According to r2SCAN meta-GGA, a Zn atom (neighbours O at 1.88, 1.89 and 1.91 Å; nearest metal Ga at 3.02 Å; 2.06 Å from the defect) at an O vacancy (charge +1; the missing O was bonded to 2 Ga and 1 Zn; nearest metals Ga at 1.8 Å, Zn at 2.1 Å, Ga at 2.5 Å, In at 3.4 Å and In at 3.7 Å) in a-InGaZnO4 at a low density of 5.24 g/cm³ (remark: not checked against measurements; a learned potential made the glass; the isotropic part lacks core polarization; this form is never the stable one in HSE06) has a ⁶⁷Zn Fermi contact coupling constant of 3.1 MHz, a ⁶⁷Zn hyperfine principal value (smallest in magnitude) of 0.2 MHz, a ⁶⁷Zn hyperfine principal value (intermediate in magnitude) of -1.4 MHz and a ⁶⁷Zn hyperfine coupling Azz (largest-magnitude principal value) of 10.4 MHz.